At the transition-state theory on r2SCAN+rVV10 level, the reaction OH* + AcOH → OAc* + H2O (surface group's replacement) on α-cristobalite SiO2(101) surface with 4.9 single silanol groups/nm² (simulation cell of area 1.63 nm²) (remark: not checked against measurements) shows a base-10 log of the elementary-step rate constant, in s⁻¹, from the adsorbed initial state at 400 °C of 3.4.